First-principles data

Task: estimate the DFT-PBEsol result for Be4Te3Se (Amm2) (+3% biaxial strain in the (010) plane, other dimensions held) (remark: without LO-TO splitting).
Answer: highest-frequency Γ mode without LO–TO splitting 493 cm⁻¹

Task: estimate the MACE-MPA-0 (machine-learned potential) result for Au$_{2}$In (Fd$\bar{3}$m).
Answer: single-crystal elastic constant C11 72.74 GPa, single-crystal elastic constant C12 77.34 GPa and single-crystal elastic constant C44 21.92 GPa

Q: What does MACE-MPA-0 (machine-learned potential) give for Ag5Y (P4/mmm)?
A: The G$_{Hill}$ is 24.11 GPa, the E$_{VRH}$ is 65.12 GPa, the single-crystal elastic constant C11 is 92.29 GPa, the single-crystal elastic constant C12 is 73.57 GPa, the single-crystal elastic constant C13 is 61.71 GPa and the single-crystal elastic constant C33 is 81.42 GPa.

Q: What does DFT-r2SCAN give for Rb$_{4}$HCl$_{2}$Br (P2/m) (remark: doubtful)?
A: The harmonic average of the effective mass of holes over crystal directions is 5.219 m0.